Calculated properties

Formula & Symmetry & Functional & Result \\
\hline
LiAgCaPbBr$_{6}$ & R3, No. 146 & GGA-PBEsol & elastic Debye temperature 135.7 K \\
ZnCd$_{3}$S$_{2}$Se$_{2}$ & Cm, No. 8 & r2SCAN meta-GGA & formation energy -0.80 eV/atom \\